First-principles data

With r2SCAN+U+rVV10, we obtain for Br9CuTl3 [#9] a magnitude of the Cu spin magnetic moment with spin-orbit coupling of 0.46 μ_B and a net spin magnetisation including spin-orbit coupling of 0.99 μB per formula unit.